When ordered Hg₀.₅Zn₀.₅Te in P6₃mc is calculated with PET-MAD-S 1.6 (machine-learned potential), the bulk modulus B_0 is 43 GPa.